First-principles data

orthorhombic IrPdGe2(010) slab (space group Pmc21, #26), 6.2 Å film / PET-OMat-S (machine-learned potential) / surface energy γ: 1.3 J/m^2
trigonal CoCu2(0001) slab (space group P-3m1, #164), 12.7 Å film / WC / calculated band gap: 0.0 eV
monoclinic Ti3Cr2N5 (space group C2/m, #12) / GGA-PBEsol / minimum interatomic distance: 1.993 angstrom
trigonal Ga3PAsSb(11-20) slab (space group P3m1, #156), 4.1 Å film / GGA-PBEsol / CBM depth below vacuum: 3.8 eV
rhombohedral Sn5SSe4(11-20) slab (space group R-3m, #166), 4.2 Å film / PET-OMAD-S (machine-learned potential) / surface energy γ: 0.2 J/m^2
TiTaSi2 (space group P-6m2), (11-20) surface, 4.4 Å film / GGA-PBE (remark: doubtful: it includes the strain energy of another functional's geometry) / surface energy γ: 2.0 J/m^2
GaAlNAs (space group P3m1), (11-20) surface, 7.2 Å film / r²SCAN / ionisation energy: 5.2 eV
Hf3Ru3BiAs2 (space group P3) / LDA / formation enthalpy: -0.6 eV per atom
rock salt LuSe(110) slab, 3.9 Å film / GGA-PBEsol / mean distance to the closest neighbouring atom: 2.661 angstrom / slab thickness between the outermost nuclei: 2.480 angstrom / minimum interatomic distance: 2.661 angstrom
trigonal Cd2SSe(11-20) slab (space group P3m1, #156), 8.6 Å film / GGA-PBE / ionisation energy: 6.0 eV
alpha-Sn(001) slab (space group Fd-3m, #227), 6.5 Å film, hydrogen-capped / PBEsol+D3 / ionisation energy: 5.0 eV
trigonal MnFe5Se6 (space group P-3m1, #164), Sb substitutional on Se (site 2 of 3), 1 in 18 / r²SCAN / electronic density of states near the Fermi level (within about 0.4 eV): 0.713 states/eV per atom / spin polarisation near the Fermi level: -23.86 % / total magnetic moment per cell: 36.53 μ_B / max. atomic spin moment m_s: 3.702 μ_B
Na4TlCl4Br (space group R-3m) / PET-OMAD-S (machine-learned potential) / B_0: 23 GPa
M'-YTaO4 (space group P2/c), (010) surface, 5.4 Å film / GGA-PBEsol / surface energy γ: 0.7 J/m^2
Ba3Sr (space group Fm-3m) / GGA-PBEsol / electronic density of states near the Fermi level (within about 0.2 eV): 1.445 states/eV per atom / average band velocity magnitude at E_F: 2.652 10⁵ m/s
tetragonal Sr2TiSnO6 (space group I4/m, #87) / GGA-PBE / a-axis lattice constant: 5.655 angstrom / c-axis lattice parameter: 8.117 angstrom
hexagonal In2SeS (space group P63mc, #186), 2D sheet, 2 layers / r²SCAN+D3(BJ) (remark: doubtful) / CBM depth below vacuum: 4.6 eV
orthorhombic Cd2SnO4(010) slab, 5.0 Å film / GGA-PBEsol / mean distance to the closest neighbouring atom: 2.093 angstrom / slab thickness between the outermost nuclei: 3.512 angstrom / minimum interatomic distance: 2.058 angstrom
lonsdaleite Ge, neutral Ge vacancy, under +1.2% of biaxial strain in the (0001) plane, 36-atom cell / GGA-PBEsol / mean outward NN displacement Δr around the defect: -0.314 angstrom / maximum atomic displacement in the host lattice: 0.471 angstrom
orthorhombic CdZn3O4 (space group Amm2, #38) / LDA / V/N: 13 Å³/atom
tetragonal AuIn(110) slab (space group P4/mmm, #123), 7.8 Å film / GGA-PBEsol / mean distance to the closest neighbouring atom: 2.922 angstrom / slab thickness between the outermost nuclei: 5.296 angstrom / minimum interatomic distance: 2.922 angstrom
Pb2SSe (space group R-3m), Bi substituting for Pb, under +1.5% of biaxial strain in the (0001) plane ({111} on the underlying cubic axes), 1 in 14 / GGA-PBEsol (remark: doubtful) / ΔE_sub: 0.3 eV
Al, (0001) thin film, about 7 Å thick, with Ag for the outermost Al / BLYP (remark: doubtful) / electronic density of states near the Fermi level (within about 0.2 eV): 0.464 states/eV per atom
orthorhombic TaNbW2Mo2 (space group Amm2, #38) / SevenNet-0 (machine-learned potential) / polycrystalline shear modulus in the Voigt-Reuss-Hill approximation: 31.27 GPa / aggregate Young's modulus Y (VRH): 89.85 GPa